PtNiCuAl (space group Pmmm) / r2SCAN meta-GGA / density of states within about 0.4 eV of the Fermi level: 0.302 states/eV per atom
Sr3AuIn3Ge2 (space group #157), V(Sr) (q = 0), 27-atom cell / EV93 / density of states within about 0.4 eV of the Fermi level: 0.369 states/eV per atom
TiMo3Se7Te (space group #1), Bi(Se) (site 3 of 7), 1 in 14 / OFR2 / density of states within about 0.4 eV of the Fermi level: 0.537 states/eV per atom
tetragonal Pt3Al (space group #127), Sb(Al), 1 in 8 / GGA-PBEsol / density of states within about 0.4 eV of the Fermi level: 0.494 states/eV per atom